DFT results

GaAl3O6 [P-1], holes; r2SCAN + SOC; Seebeck coefficient at 300 K (doping 1e+18 per cm³) 673 μV/K; Seebeck coefficient at 300 K (doping 1e+19 per cm³) 475 μV/K; Seebeck coefficient at 300 K (doping 1e+20 per cm³) 279 μV/K; Seebeck coefficient at 300 K (doping 1e+21 per cm³) 108 μV/K